According to HSE06, rock-salt scandium mononitride in Fm3̄m has a formation energy per atom of -2.1 eV per atom. When it is measured, the formation enthalpy is -75 kcal/mol, or -1.63 eV/atom (298 K). At the PET-OMat-S (machine-learned potential) level, ordered Ba₀.₅Ca₀.₅Mg₀.₇₅Cd₀.₂₅ in Fmmm (1 + 1 superlattice) shows a formation energy per atom of -0.1 eV per atom. At the r2SCAN level, TiAu5 in Cmmm shows a formation energy per atom of -0.2 eV per atom. According to SevenNet-0 (machine-learned potential), Co₂PtNi₃ intermetallic in Amm2 has a formation energy per atom of 0.0 eV per atom.